Calculated properties

SevenNet-0 (machine-learned potential) run on rock salt hafnium(III) nitride (space group Fm-3m), neutral point defect V_N, 32-atom supercell, Hf-rich conditions finished: formation energy = -0.7 eV